Computed values

Task: estimate the HSE06 result for the (010) MgCdZnTe₃ surface in #44 (thickness t = 6.7 Å).
Answer: conduction band minimum below the vacuum level 3.25 eV